Simulation summary

Crystal  Case  Theory  Remark  e²qQ/h for ⁶⁹Ga [MHz]
GaN  F–Mn defect pair (F_N–Mn_Ga), charge +1, spin 5/2, about Cs symmetry, nucleus: Ga with 4 N at 1.92 to 1.96 Å, 3.08 Å from the atom with the most spin, mean of 2 alike  PBEsol on HSE06 geometries  the sign means little, as η is near 1  -5.07